Computed values

| Compound | Space group | Case | experimental value | Theory | ΔHf [eV per atom] |
|---|---|---|---|---|---|
| body-centered cubic Nb | - | - | - | DFT-r2SCAN | 0.00 |
| Pt5InP | P4/mmm | - | - | DFT-r2SCAN | -0.51 |
| Tc2N | P63/mmc | - | - | DFT-PBEsol | -0.25 |
| AgTiF6 | P-1 | - | - | DFT-HSE06 | -2.67 |
| Sc10Tl4O3 | I4/mmm | - | - | DFT-r2SCAN | -1.39 |
| Cu2AlBS4 | I-4 | - | - | r²SCAN+rVV10 | -0.70 |
| SrGeTeO6 | P312 | - | - | DFT-r2SCAN | -1.97 |
| Pd3CuGa4 | R3 | - | - | DFT-r2SCAN | -0.52 |
| ScMoO4 | P-1 | no spin | - | DFT-r2SCAN | -2.82 |
| CaHf4N6 | Cmcm | - | - | PBE0 | -1.71 |
| chalcopyrite AgGaSe2 | I-42d | - | formation enthalpy -239.4 kJ/mol (298 K, EMF) | r²SCAN+rVV10 | -0.52 |
| NdMo6Se4S4 | R3 | spin polarisation off | - | r²SCAN+rVV10 | -0.96 |
| Li3FeF6 | R-3 | - | - | DFT-r2SCAN | -2.94 |
| Bi4As2Se3 | P-3m1 | - | - | DFT-r2SCAN | -0.23 |
| B1 SnC | - | - | - | r²SCAN+rVV10 | 1.21 |
| Nd2BC | C2/m | - | - | rev-vdW-DF2 | -0.33 |